r2SCAN+rVV10//rev-vdW-DF2 predicts that CHNH adsorbed on Si-terminated C49-TiSi2(021) (axes a < c < b) (remark: the same calculation in rev-vdW-DF2 missed its lab check) has a formation energy w.r.t. CH4(g) + NH3(g) + H2(g) of 1.21 eV.

optB88-vdW//rev-vdW-DF2 predicts that SiHI on Ni/Si-terminated NiSi(111) (remark: the same calculation in rev-vdW-DF2 missed its lab check) has a formation energy w.r.t. SiH4(g) + HI(g) + H2(g) of -1.76 eV.

r2SCAN+rVV10//rev-vdW-DF2 gives Sc(cyclo[CCHCHCHCH]) adsorbed on Sc/Si-terminated ScSi(010) (axes c < a < b) (remark: the same calculation in rev-vdW-DF2 missed its lab check; the program warned about an electronic state) a formation energy (reference species: Sc(s), CH4(g), H2(g)) of 5.30 eV.

optB88-vdW//rev-vdW-DF2 predicts that SiH3SiHSiH3 on Si-terminated tetragonal MoSi2(112) with 19.4 preadsorbed Mo atoms per nm² (1.24 nm² cell) (remark: the same calculation in rev-vdW-DF2 missed its lab check on clean surfaces; the surface itself rearranges; a bond is so stretched that an adsorbate may be little more than its pieces; the layer rearranges into a lower form than its reference; an adsorbed state may be short-lived) has a formation energy referenced to gas-phase SiH4 and H2 of -4.70 eV and an adsorption energy penalty vs. the clean surface (positive = weaker binding) of -3.58 eV.

HSE06 predicts that interstitial fluorine in amorphous indium gallium zinc oxide (In:Ga:Zn = 1:3:6) (mean over 3 sites with 1 Ga + 1 Zn around the defect's anion, Fermi level at the conduction band minimum, against ½F2) (remark: a learned potential made the glass; not checked against measurements) has a defect formation energy, q = -1 of -3.53 eV.

HISS predicts that Cl_i defect in amorphous In-Ga oxide, cation ratio In:Ga = 1:1 (at a site where it rests at charge -1 as a chloride ion, with Cl bonded to Ga at 2.51 Å, In at 2.74 Å, In at 2.79 Å, Fermi level at the conduction band minimum, against ½Cl2) (remark: a learned potential made the glass; not checked against measurements; one site in one model) has a defect formation energy, q = -1 of -0.63 eV.

optB88-vdW//rev-vdW-DF2 gives Ti(NH2)I3 on N/Ti-terminated TiN(100) (remark: the same calculation in rev-vdW-DF2 missed its lab check) a formation energy w.r.t. Ti(s) + HI(g) + NH3(g) + H2(g) of -8.21 eV.

r2SCAN gives a vacancy in Ru (elemental ruthenium) (P6_3/mmc, #194) (remark: this method missed its lab check on diffusion in compounds, but not in pure metals) a formation energy E_f of 2.88 eV.

rev-vdW-DF2 predicts that SiF adsorbed on Mo(111) (remark: this method missed its lab check; some starts fell apart, so it may be short-lived) has a formation energy w.r.t. HF(g) + SiH4(g) + H2(g) of -2.88 eV.

HSE06 (relaxed in HSE06) predicts that one added water molecule (whole or as two hydroxyls) in amorphous In-Ga oxide (In:Ga = 2:1) (at a site beside a void where it rests at charge 0 as two hydroxyls, with O bonded to In at 2.12 Å, In at 2.27 Å, In at 2.50 Å, and O bonded to Ga at 1.99 Å, In at 2.12 Å, Fermi level at the conduction band minimum, against water vapour) (remark: a learned potential made the glass; not checked against measurements, and a related check on crystals missed; without dispersion; one site in one model) has a defect formation energy, q = 0 of -1.10 eV.

HSE06 gives substitutional N at the O site in a-InGaZnO with In:Ga:Zn = 10:1:1 (at an O site originally bonded to Zn at 2.03 Å, In at 2.13 Å, In at 2.16 Å, In at 2.37 Å, Fermi level at the conduction band minimum, against ½N2 and ½O2) (remark: a learned potential made the glass; not checked against measurements, and a related check on crystals missed; one site in one model) a defect formation energy, q = -1 of 3.90 eV.

DD-PBE0 predicts that the N_O defect in a-In-Zn-O (In/Zn = 5/1) (at an O site originally bonded to In at 2.09 Å, In at 2.10 Å, In at 2.16 Å, Fermi level at the conduction band minimum, against ½N2 and ½O2) (remark: a learned potential made the glass; not checked against measurements, and a related check on crystals missed; a single hole may be bound too weakly; one site in one model; may include the glass's own relaxation) has a defect formation energy, q = 0 of 5.03 eV.

rev-vdW-DF2 predicts that SiH3(ads) on Mo3Si(110) with Si termination (remark: this method missed its lab check) has a formation energy referenced to gas-phase SiH4 and H2 of -1.18 eV.

r2SCAN+rVV10//rev-vdW-DF2 predicts that cyclo[C(CH2CH3)(Si)CHCHCHCH] adsorbate on the Si-terminated (111) surface of CoSi2 (remark: the same calculation in rev-vdW-DF2 missed its lab check) has a formation energy w.r.t. CH4(g) + SiH4(g) + H2(g) of 6.64 eV.

HSE06 predicts that a Ga vacancy near the interface of Al2O3 on GaN(0001) (6.1 Å into the GaN from interface 1, the Ga face, (0001), of GaN against Al2O3, at a site bonded to 4 N, Fermi level at the VBM of GaN, against α-Ga) (remark: one site in one model; a broken-symmetry spin state; a hybrid's energy for a metal is a doubtful reference; not checked against measurements) has a formation energy (q = +1) of 7.15 eV.

RPBE//rev-vdW-DF2 predicts that cyclo[CCCH2CHCHCCH2CH] adsorbed on Rh(211) (remark: the same calculation in rev-vdW-DF2 missed its lab check) has a formation energy referenced to gas-phase CH4 and H2 of 11.00 eV.

HSE06 gives hydrogen-occupied oxygen vacancy (one H) in a-In-Ga-Zn-O, metal atomic ratio In:Ga:Zn = 1:4:1 (mean over 3 sites with 2 Ga + 1 Zn around the site, Fermi level at the conduction band minimum, against ½O2 and ½H2) (remark: a learned potential made the glass; not checked against measurements; some of its traps are shallow in r2SCAN, and may ionise in a larger cell) a defect formation energy, q = -1 of 4.59 eV.

RPBE//rev-vdW-DF2 predicts that HCOO adsorbed on Cu(111) (remark: the same calculation in rev-vdW-DF2 missed its lab check) has a formation energy w.r.t. H2O(g) + CH4(g) + H2(g) of 2.17 eV.

rev-vdW-DF2 gives BH2 on B-precovered Ir(111) (21.3 B/nm²) (1.03 nm² cell) (remark: this method missed its lab check on clean surfaces; the search may have missed a lower arrangement of the layer) a formation energy referenced to gas-phase BH3 and H2 of -2.17 eV and an adsorption energy penalty vs. the clean surface (positive = weaker binding) of 0.11 eV.

HSE06 predicts that interstitial O in amorphous Ga-Zn oxide (Ga:Zn = 2:1) (at a site where it rests at charge 0 as a peroxide ion, with O bonded to Ga at 1.92 Å, Zn at 1.96 Å, and O bonded to Ga at 1.87 Å, Fermi level at the conduction band minimum, against ½O2) (remark: a learned potential made the glass; not checked against measurements, and a related check on crystals missed; a single hole may be bound too weakly; one site in one model; a lower form of another sort isn't counted) has a defect formation energy, q = -1 of -0.32 eV.

r2SCAN gives V_O close to the interface in SiO2/Si(001) model 2 (0.2 Å into the amorphous SiO2 from interface 1, at a site bonded to 2 Si, Fermi level at the VBM of Si, against O2 molecules) (remark: one site in one model; not converged with the cell's size; not checked against measurements) a formation energy (q = +2) of 8.03 eV.

RPBE//rev-vdW-DF2 gives cyclo[C(CH2CH3)CH2CH2CH2CH2] adsorbate on the Al-terminated (100) surface of RuAl (remark: the same calculation in rev-vdW-DF2 missed its lab check) a formation energy referenced to gas-phase CH4 and H2 of 6.51 eV.

HISS gives interstitial O in amorphous InGaZnO4 of low density (5.53 g/cm³) (at a site where it rests at charge 0 as a peroxide ion, with O bonded to Ga at 1.87 Å, Zn at 1.95 Å, and O bonded to Zn at 1.96 Å, Zn at 2.19 Å, Fermi level at the conduction band minimum, against ½O2) (remark: a learned potential made the glass; not checked against measurements, and a related check on crystals missed; one site in one model) a defect formation energy, q = -2 of -1.72 eV.

r2SCAN+rVV10//rev-vdW-DF2 predicts that SiICH2CHCH2/δ-Ni2Si(100) (Ni-terminated, axes b < a < c) (remark: the same calculation in rev-vdW-DF2 missed its lab check) has a formation energy ΔEf with respect to gaseous CH4, SiH4, HI and H2 of -0.19 eV.

HISS gives the Cl_O defect in a-In-Zn-O (In/Zn = 1/1) (at an O site originally bonded to In at 2.08 Å, In at 2.09 Å, In at 2.26 Å, In at 2.33 Å, Fermi level at the conduction band minimum, against ½Cl2 and ½O2) (remark: a learned potential made the glass; not checked against measurements; one site in one model; includes a lasting rearrangement of the glass) a defect formation energy, q = +1 of 1.80 eV.

r2SCAN+rVV10//rev-vdW-DF2 predicts that cyclo[C(CH3)N(CH3)SiHN(CH3)](ads) on Co(0001) (remark: the same calculation in rev-vdW-DF2 missed its lab check) has a formation energy ΔEf with respect to gaseous CH4, NH3, SiH4 and H2 of 2.98 eV.

r2SCAN+rVV10//rev-vdW-DF2 gives adsorbed CHC(C)C on Ni(111) (remark: the same calculation in rev-vdW-DF2 missed its lab check) a formation energy referenced to gas-phase CH4 and H2 of 7.60 eV.

r2SCAN predicts that an O vacancy in the interfacial region of orthorhombic Hf0.5Zr0.5O2(100) on amorphous SiO2 (0.3 Å into the orthorhombic Hf0.5Zr0.5O2 from interface 1, at a site bonded to 1 Hf + 1 Si + 1 Zr, Fermi level at the VBM of orthorhombic Hf0.5Zr0.5O2, against O2 molecules) (remark: one site in one model; not checked against measurements) has a formation energy (q = +2) of -0.46 eV, a formation energy (q = +1) of 3.31 eV, a formation energy (q = 0) of 5.62 eV, a formation energy (q = -1) of 9.80 eV and a formation energy (q = -2) of 14.07 eV.

HISS gives interstitial molecular O2 in amorphous Ga2O3 (at a site beside a void where it rests at charge 0 as a triplet O2 molecule, with O bonded to no metal, and O bonded to no metal, Fermi level at the conduction band minimum, against O2 gas) (remark: a learned potential made the glass; not checked against measurements, and a related check on crystals missed; without dispersion; one site in one model) a defect formation energy, q = 0 of 1.67 eV, a defect formation energy, q = -1 of 0.25 eV and a defect formation energy, q = -2 of -1.83 eV.

optB88-vdW//rev-vdW-DF2 gives CNC(CH2)NC adsorbed on Co/Si-terminated CoSi(100) (remark: the same calculation in rev-vdW-DF2 missed its lab check) a formation energy w.r.t. CH4(g) + NH3(g) + H2(g) of 6.49 eV.

HISS predicts that oxygen vacancy near the a-HfO2/a-In3GaZn2O8 interface (5.5 Å into the amorphous In3GaZn2O8 from interface 2, at a site bonded to 1 Ga + 1 In + 1 Zn, Fermi level at the VBM of amorphous In3GaZn2O8, against O2 molecules) (remark: one site in one model; not checked against measurements) has a formation energy (q = +1) of 0.80 eV and a formation energy (q = 0) of 3.60 eV.

rev-vdW-DF2 predicts that Al(acac) adsorbed on Al/Ni-terminated NiAl(110) (acac: acetylacetonate) (remark: this method missed its lab check) has a formation energy w.r.t. Al(s) + CH4(g) + H2O(g) + H2(g) of 2.69 eV.